r2SCAN+rVV10 gives an I atom (bonded to Si; one of 3 alike) of intact adsorbed SiI4 on bare Si(100), with buckled dimers (p(2×2)) (coverage 0.85 per nm²) (remark: at best metastable, as a reacted form is lower) an interatomic distance between bonded I and Si atoms of 2.44 Å and a height relative to the topmost heavy atom of the surface before adsorption of 2.4 Å. r2SCAN+rVV10 gives an I atom (in H2ISi; bonded to Si; accepting an H bond from O) of the adsorbed product of the step O-H* + SiH2I2 → O-SiH2I* + HI on α-Al2O3 (0001) (hydroxylated, bridging OH: 15.3 nm⁻²) (coverage = 0.73/nm2) (remark: the product may have lower forms) an interatomic distance between bonded I and Si atoms of 2.55 Å, an accepted H-bond length (H···acceptor, O donor) of 2.62 Å and a height relative to the topmost heavy atom of the surface before adsorption of 3.1 Å.